Calculated properties

Calculations on In2AlPBi2 [I-4m2, tetragonal] with PBEsol yield a V/N of 31.4 Å3/atom.

With PBEsol, we obtain for a (110) film of ScSbSe (thickness: approx. 11 Å, indexing: ordered cell, substitution: In for outermost Sc) a D(E) averaged from about 0.2 eV below to about 0.2 eV above E_F of 0.478 states/eV per atom.